DFT results

formula	space group	system	theory	remark	result
molybdenum carbide (MoC)	P6̄m2, #187	Wᵢ migration	PBEsol on r²SCAN geometries	not checked against measurements	migration barrier in all three dimensions 3.99 eV; dissolution energy of W at the rate-limiting saddle point (reference: bulk tungsten) 12.80 eV; ΔE (true interstitial − most stable form, on a host atom's site) 0.68 eV; migration barrier for purely interstitial diffusion, without occupying a host lattice site 3.32 eV
tungsten silicide (WSi₂)	I4/mmm, #139	vacancy-assisted Cd migration, substituting for Si, as a complex with a vacant Si site	r²SCAN	not checked against measurements; activation energies built on it missed their lab check	migration energy in the (001) plane 0.84 eV; upper-bound activation energy for migration in three dimensions 1.69 eV; peak energy of the highest impurity–vacancy exchange step, measured from the most strongly bound impurity–vacancy pair 0.51 eV
tantalum nitride (TaN)	P6̄2m, #189	vacancy-assisted Ge migration, substituting for Ta, as a complex with a vacant Ta site	r²SCAN	not checked against measurements; a structure wasn't relaxed in its final electronic state; activation energies built on it missed their lab check	migration energy along [001] 4.00 eV; upper bound on the migration barrier within the (001) plane 5.39 eV; upper-bound activation energy for migration in three dimensions 5.63 eV; peak energy of the highest impurity–vacancy exchange step, measured from the most strongly bound impurity–vacancy pair 1.17 eV
titanium aluminum nitride (Ti₂AlN)	P6₃/mmc, #194	vacancy-assisted vanadium migration, substituting for Al, as a complex with a vacant Al site	r²SCAN	not checked against measurements; an upper bound; activation energies built on it missed their lab check	migration energy in the (001) plane 0.94 eV; peak energy of the highest impurity–vacancy exchange step, measured from the most strongly bound impurity–vacancy pair 0.87 eV
diffusion of the pair of substitutional P and a vacancy on Si sites along the (011) twin boundary in MnP-type NiSi	-	-	PBEsol	not checked against measurements	migration energy along [100] 1.60 eV; migration energy along [011̄] 1.60 eV; migration barrier along the easiest direction, referenced to bulk 0.03 eV; migration barrier in the easiest direction minus the bulk's, plus the segregation energy -0.29 eV
diffusion of the Ti vacancy in bulk C54 TiSi2	-	-	RPBE+D4	the same calculation in r2SCAN missed its lab check	migration barrier Em 3.98 eV
Ni-Al compound Ni₂Al₃	P3̄m1, #164	vacancy-assisted Ti migration, substituting for Ni, as a complex with a vacant Ni site	r²SCAN	not checked against measurements; an upper bound; activation energies built on it missed their lab check	migration energy in the (001) plane 2.51 eV; upper-bound activation energy for migration in three dimensions 3.17 eV; peak energy of the highest impurity–vacancy exchange step, measured from the most strongly bound impurity–vacancy pair 2.07 eV
diffusion of the Ir self-interstitial along the coincidence interface of IrAl(110) with O-terminated α-quartz SiO2(0001)	-	coincidence-site match of 10:6 surface cells, θ = 0°, SiO₂ strain 1.4%, -0.6%	r²SCAN	this method missed its lab check; an idealized interface; metastable, as the host can rebuild around the defect	migration energy along [001] 1.67 eV; migration energy along [11̄0] 1.54 eV; migration barrier along the easiest direction, referenced to bulk 0.89 eV; migration barrier in the easiest direction minus the bulk's, plus the segregation energy -5.89 eV